DFT results

## (101)-oriented α-cristobalite SiO2 with 4.9 single surface silanol groups per square nanometer, etch step (*O)3SiCl + HF(g) + H2O(g) → (*O)2SiClF + *OH + H2O(g) (HF breaking the Si-O back bond, with H2O as the proton's relay), A_cell = 1.63 nm²
HSE06-D3(BJ)//r2SCAN+rVV10 results
calculated gap of the thin slab with its surface states (before the step): 7.70 eV
highest occupied level of the slab (before the step, relative to vacuum): -9.13 eV
lowest unoccupied level of the slab (before the step, relative to vacuum): -1.43 eV
calculated gap of the thin slab with its surface states (at the transition state): 5.96 eV
calculated gap of the thin slab with its surface states (after the step, with any gaseous product gone): 7.57 eV
highest occupied level of the slab (after the step, with any gaseous product gone, relative to vacuum): -8.98 eV

## (100) silicon with a 2×1 dimer reconstruction and every dimer atom singly H-terminated, etch step (*O)2(*SiH)SiF + HF(g) + H2O(g) → (*O)(*SiH)SiF2 + *OH + H2O(g) (HF breaking the Si-O back bond, with H2O as the proton's relay; O inserted in two of its back bonds), A_cell = 1.18 nm²
HSE06-D3(BJ)//r2SCAN+rVV10 results
remark: its k-points omit Γ, so the gap may be too wide
calculated gap of the thin slab with its surface states (before the step): 2.24 eV
highest occupied level of the slab (before the step, relative to vacuum): -5.83 eV
lowest unoccupied level of the slab (before the step, relative to vacuum): -3.59 eV
calculated gap of the thin slab with its surface states (after the step, with any gaseous product gone): 2.28 eV
highest occupied level of the slab (after the step, with any gaseous product gone, relative to vacuum): -5.73 eV
lowest unoccupied level of the slab (after the step, with any gaseous product gone, relative to vacuum): -3.45 eV